{"compound": "reaction Ti(N(CH3)2)2Cl2* → Ti(N(CH3)2)Cl2* + N(CH3)2* on Al-terminated Al3Ti(110) precovered with 5.0 C2H5 per nm²", "system": "supercell area of 1.4 nm²", "method": "rev-vdW-DF2", "remark": "this method missed its lab check on clean surfaces' barriers; the barrier may be too high, as the path starts above the reactants' lowest state; the saddle has no imaginary mode on a rigid slab; the program warned about an electronic state; the layer rearranges into a higher form than its reference, and a lower one may exist; it binds differently on the clean surface", "change in apparent activation energy relative to the clean surface, both measured from the gas phase [eV]": 3.39}
{"compound": "an N vacancy with added 2 H near the interface of Si3N4 on the polar faces of GaN", "system": "1.4 Å into the amorphous Si3N4 from interface 2, the N face, (000-1), of GaN against Si3N4", "method": "r2SCAN meta-GGA", "remark": "one site in one model; the passivant doesn't stay bonded at the defect; not checked against measurements", "binding energy (positive if bound) relative to 2 separate atoms of interstitial H 1.8 Å into the amorphous Si3N4 (Fermi level at the VBM of GaN) [eV]": -2.14}
{"compound": "transition state for the gas-phase protolysis reaction Ta(CH3)3ClI + HI → Ta(CH3)3I2 + HCl", "system": "reaction path with 2S+1 = 1", "method": "ωB97X-D3(BJ)", "bond-forming H···Cl distance [angstrom]": 1.65, "Mayer bond order of the developing hydrogen–chlorine bond": 0.33}
{"compound": "atomic H on the N-terminated ε-TaN(10-11) surface", "system": "least strongly bound atom of the H adlayer (9.5 nm⁻², 8 per cell), lowest-energy site, other adatoms remaining on the surface", "method": "rev-vdW-DF2", "H height above the topmost atoms of the clean surface [angstrom]": 1.05, "shortest H–N distance [angstrom]": 1.03, "shortest distance from this hydrogen atom to another hydrogen atom of the layer [angstrom]": 2.44, "net charge on hydrogen (Bader partitioning) [e]": 0.41}
{"compound": "a bilayer of MoSiGeN4 (N-Si-N-Mo-N-Ge-N from the bottom) on MoSiGeN4 (N-Ge-N-Mo-N-Si-N from the bottom) sliding from AbBcBbA BaAcAaB to AbBcBbA CbBaBbC stacking", "system": "sites lettered from the bottom, anions in capitals", "method": "r2SCAN+rVV10", "remark": "not checked against measurements", "peak interlayer shear stress (out of AbBcBbA BaAcAaB stacking) [MPa]": 1366}
{"compound": "monoclinic ZrO2, space group P21/c, with Sn substituted on 6.25% of the cation sublattice", "system": "epitaxial constraint: polar phase (001), biaxial strain -2%, orientation of lowest energy for this phase, 1 SQS, Zr30Sn2O64", "method": "DFT-LDA", "remark": "not checked against measurements", "energy referenced to the polar Pca21 film [meV per formula unit]": -26.0}
{"compound": "hexagonal lanthanum oxide", "space_group": "No. 164", "system": "point defect Cr(La), overall spin moment 2 μB when the defect charge is +1, 3 μB when it is 0", "method": "HISS + one-dimensional multiphonon theory with HSE06 coupling", "remark": "from an extrapolated curve; other routes probably dominate; such values missed their lab check badly, and real capture can be far faster", "direct NMP electron capture cross section, 300 K, charge state +1 [cm²]": 3e-16}
{"compound": "Si(111), with one OH on each top Si atom", "system": "ordered monolayer of the aminosilane C10H17NSi (O-H* + R-SiMe2(NMe2) → O-SiMe2R* + HNMe2, R = phenyl), 2.61 molecules per nm², 2 per cell", "method": "BEEF-vdW on rev-vdW-DF2 geometries", "remark": "not checked against measurements", "monolayer formation energy per molecule from the uncoated substrate and the vapor (negative values favorable) [eV]": -0.64}
{"compound": "Cu(CH3NC(CH2)NCH3)(ads) → Cu(ads) + CH3NC(CH2)NCH3(ads) on θ-CuAl2(101) (Al/Cu-terminated)", "method": "RPBE//rev-vdW-DF2", "remark": "the saddle has no imaginary mode on a rigid slab", "activation energy from the adsorbed reactant [eV]": 0.53}
{"compound": "ZnSnO3 with an amorphous structure", "system": "reaction Sn-O + H2 → Sn-H + H-O of one molecule with one Sn-O bond, at a representative 2.09 Å Sn–O bond, with the attacked Sn coordinated by 6 O, and the leaving O by 2 Sn and 1 Zn at 98° and 108° to that bond", "method": "r2SCAN+rVV10", "remark": "not checked against measurements; a learned potential made the glass; the search is unsure in glasses with a metal", "energy of the pre-reaction complex relative to the gas-phase molecule and the bare glass [eV]": 0.79}
{"compound": "monoclinic gallium oxide", "system": "Li(Ga)-Ca(Ga) associate, charge-state-specific ground-state geometry", "method": "DD-r2SCAN", "remark": "not checked against measurements", "relaxation volume at charge -1, Fermi level at the top of the valence band [Å^3]": 10.7, "relaxation volume in charge state -1 with the Fermi level at the conduction band minimum [Å^3]": 3.5, "strain derivative of the defect formation energy, dE_f/dε, for biaxial tension in the (001) plane, q = -1, EF at the VBM [meV/%]": -300, "strain derivative of the defect formation energy under uniaxial tension along [100], charge state -1, Fermi level at the VBM [meV/%]": -85}
{"compound": "amorphous In-Zn oxide (In:Zn = 1:2)", "system": "O atom (bonded to 3 In; 3.32 Å from the defect) at an O vacancy (charge 0; the missing O was bonded to 2 In and 2 Zn; nearest metals In at 1.8 Å, Zn at 1.8 Å, Zn at 2.5 Å, In at 2.7 Å and Zn at 3.1 Å)", "method": "r2SCAN meta-GGA", "remark": "not checked against measurements; a learned potential made the glass; with the core hole its sign may differ", "O 1s binding energy shift in the initial-state approximation, relative to the O mean in the pristine film [eV]": -0.15, "initial-state contribution to the O 1s binding energy shift, referenced to the same atom with no defect present [eV]": 0.01}